Crystal, System, Method, Remark, Average bond length for the stretching mode [Å], "k∥ (Cartesian, interatomic, along the bond) [eV/Å²]", Relative contribution of the named vibration to the band [%]
α-cristobalite SiO₂(101) slab bearing 4.9 single silanols (≡Si-OH) per square nanometer of surface, "band of the Si-O stretch of OH bonded to Si (mixed with the motion of the slab's own bonds; 4 modes per cell) at the reacting site after the step In-O-H* + HfCl4 → In-O-HfCl3* + HCl (earlier: InMe3 binds at O-H and loses Me as CH4, then H2O replaces the grafted group's Me with OH, releasing CH4 (twice)), 1.6 nm² cell", r2SCAN+rVV10, the product may have lower forms, 1.616, 28.6, 78